Simulation summary

Q: What does r2SCAN+U, quasi-harmonic to first order give for Tm2Mo2O7 [I41/a, no. 88]?
A: The average linear thermal expansion coefficient at 300 K (r2SCAN+U) is 11.9 10⁻⁶/K, the average linear CTE (300–1000 K, r2SCAN+U) is 13.0 10⁻⁶/K, the mean Grüneisen coefficient at 300 K using Hubbard-corrected r2SCAN is 2.64 and the product of volumetric thermal expansion coefficient and isothermal bulk modulus at 300 K (r2SCAN+U) is 7.06 MPa/K.